PBEsol+DMFT gives MoS$_{4}$W (No. 8) a long-time d-shell moment in the paramagnet (maximum over sites) of 0.000 μB and a largest equal-time local magnetic moment of any d shell of 1.720 μB.

PBEsol+DMFT gives tin replacing silicon in GaIr$_{2}$Ni$_{4}$Si (No. 115) (1 in 4) a long-time d-shell moment in the paramagnet (maximum over sites) of 0.289 μB and a largest equal-time local magnetic moment of any d shell of 1.059 μB.

PBEsol+DMFT predicts that CoGeMn$_{2}$ (No. 123) has a long-time d-shell moment in the paramagnet (maximum over sites) of 2.459 μB and a largest equal-time local magnetic moment of any d shell of 2.919 μB.

PBEsol+DMFT predicts that a neutral vacant copper site in Cu$_{2}$LuO$_{4}$ (No. 88) (28-atom cell) has a long-time d-shell moment in the paramagnet (maximum over sites) of 0.540 μB and a largest equal-time local magnetic moment of any d shell of 0.874 μB.

PBEsol+DMFT gives the GeSi$_{5}$VW$_{2}$(100) surface (No. 42) (4.5 Å film) a long-time d-shell moment in the paramagnet (maximum over sites) of 0.254 μB, a largest equal-time local magnetic moment of any d shell of 1.842 μB and a mass enhancement m*/m of 1.082.

PBEsol+DMFT predicts that CuIrNi$_{6}$ (No. 123) has a long-time d-shell moment in the paramagnet (maximum over sites) of 0.304 μB and a largest equal-time local magnetic moment of any d shell of 1.049 μB.

PBEsol+DMFT predicts that a neutral Ni vacancy (site 3 of 3) in Fe4Pt3Ni5 (Pm) (24-atom cell) has a long-time d-shell moment in the paramagnet (maximum over sites) of 2.547 μB and a largest equal-time local magnetic moment of any d shell of 2.780 μB.

PBEsol+DMFT gives CoTi (No. 221) a long-time d-shell moment in the paramagnet (maximum over sites) of 0.431 μB and a largest equal-time local magnetic moment of any d shell of 1.626 μB.

PBEsol+DMFT gives a neutral W-on-Pt antisite (site 2 of 5) in WRhPt14 (P4/mmm) (32-atom cell) a long-time d-shell moment in the paramagnet (maximum over sites) of 0.275 μB and a largest equal-time local magnetic moment of any d shell of 1.296 μB.

PBEsol+DMFT predicts that LiMnPt$_{2}$Sn$_{2}$ (No. 115) has a long-time d-shell moment in the paramagnet (maximum over sites) of 3.846 μB and a largest equal-time local magnetic moment of any d shell of 3.956 μB.

PBEsol+DMFT predicts that V substituting for Ti in CaTi2O4 (Cmcm) (1 in 12) has a long-time d-shell moment in the paramagnet (maximum over sites) of 2.745 μB and a largest equal-time local magnetic moment of any d shell of 2.887 μB.

PBEsol+DMFT predicts that AsNiPt$_{5}$ (No. 47) has a long-time d-shell moment in the paramagnet (maximum over sites) of 0.597 μB and a largest equal-time local magnetic moment of any d shell of 1.071 μB.

PBEsol+DMFT gives Al substituting for Ga in FeCo2Ga (Fm-3m) (1 in 8) a long-time d-shell moment in the paramagnet (maximum over sites) of 2.624 μB and a largest equal-time local magnetic moment of any d shell of 2.820 μB.

PBEsol+DMFT gives Sr4Cu2O4BrClI2 (Amm2) a long-time d-shell moment in the paramagnet (maximum over sites) of 0.825 μB and a largest equal-time local magnetic moment of any d shell of 0.928 μB.

PBEsol+DMFT predicts that rhodium replacing cobalt (6-fold site) in Co$_{2}$In$_{4}$Sc$_{3}$ (No. 174) (1 in 6) has a long-time d-shell moment in the paramagnet (maximum over sites) of 0.575 μB and a largest equal-time local magnetic moment of any d shell of 1.462 μB.

PBEsol+DMFT gives hafnium replacing barium in BaLaO$_{5}$Ti$_{2}$ (No. 123) (1 in 4) a long-time d-shell moment in the paramagnet (maximum over sites) of 0.293 μB and a largest equal-time local magnetic moment of any d shell of 1.405 μB.